## Na3Cd11 (Immm), (011) surface
r²SCAN+rVV10 results
specific surface energy: 0.56 J/m2

## PrGaO3 (Pnma), (121) surface
r²SCAN results
specific surface energy: 1.29 J/m2

## YRh3 (P63/mmc), (20-21) surface
r²SCAN results
specific surface energy: 2.02 J/m2

## AgGaMgTe3(51-2) slab (Cm)
r²SCAN results
specific surface energy: 0.30 J/m2

## L21 Au2HfIn(211) slab
r²SCAN results
specific surface energy: 1.19 J/m2

## Ti2NbSn (Cmcm), (130) surface
r²SCAN results
specific surface energy: 1.93 J/m2

## Zr5Ni4Al (P4/m), (211) surface, no spin
r²SCAN results
specific surface energy: 1.96 J/m2

## CO5Pr2(130) slab (Fmm2)
r²SCAN results
specific surface energy: 1.00 J/m2

## TaVC (P3m1), (01-12) surface
r²SCAN+rVV10 results
specific surface energy: 3.24 J/m2

## double perovskite La2MgO6Ti(11-3) slab
r²SCAN results
remark: perhaps lowered by a distortion
specific surface energy: 1.21 J/m2

## Li2N2Ti(0001) slab (P-3m1)
r²SCAN results
specific surface energy: 0.37 J/m2

## Hf3NSc(211) slab (Pmn2_1)
r²SCAN results
specific surface energy: 1.88 J/m2

## Nb3Pd (Pm-3n), (310) surface
r²SCAN results
specific surface energy: 2.54 J/m2

## BeCdGe2N4(100) slab (I-4)
r²SCAN results
specific surface energy: 1.78 J/m2

## T2-B2Mo5Si(102) slab
r²SCAN results
specific surface energy: 2.88 J/m2

## V3Co (Pm-3n), (221) surface, no spin
r²SCAN results
specific surface energy: 3.35 J/m2

## GaSn2Ta5(100) slab (I4/mcm)
r²SCAN results
specific surface energy: 2.10 J/m2

## H3KSi(210) slab (Pnma)
r²SCAN+rVV10 results
specific surface energy: 0.22 J/m2

## AlDyNi(11-21) slab (P-62m), no spin
r²SCAN results
specific surface energy: 1.42 J/m2

## Cu2In2MgS5(041) slab (C222_1)
r²SCAN+rVV10 results
specific surface energy: 0.72 J/m2

## Al2BaO4(10-10) slab (P6_3)
r²SCAN results
specific surface energy: 1.49 J/m2

## filled beta-Mn-type Mo3NPd2(310) slab
r²SCAN results
specific surface energy: 2.62 J/m2

## gamma-GeMg2O4(211) slab
r²SCAN results
specific surface energy: 1.90 J/m2

## Co4HfMn(110) slab (F-43m)
r²SCAN results
specific surface energy: 2.57 J/m2